First-principles data

r2SCAN predicts that a neutral Cu vacancy in LiSr2CuO4 (space group P4/mmm) (32-atom cell) has a mean outward shift of the defect site's first shell of neighbours of 0.220 Å and a largest shift of a host atom of 0.220 Å.